At the TASK level, V_O with added S near the a-SiO2/a-InGaZnO4 interface (model 2) (in the amorphous SiO2, 0.4 Å away from interface 1) (remark: one site in one model; one charge is only metastable; the defect moves or rebonds away from this site; includes a wider rearrangement of the stack; the same calculation in HSE06 missed its lab check) shows a +3/+2 trap level above the valence band edge of amorphous InGaZnO4 of -0.04 eV.